Simulation summary

According to HSE06-D3//r2SCAN+rVV10, (benzene)(1,3-cyclohexadiene)ruthenium adsorbed on α-cristobalite SiO2(101) with 2.4 OSiMe3 and 2.4 OH per nm² (coverage 0.61 per nm², intact) (remark: not checked against measurements; one of several forms of this termination) has an Ead (negative values indicate attraction to the surface) of -0.59 eV.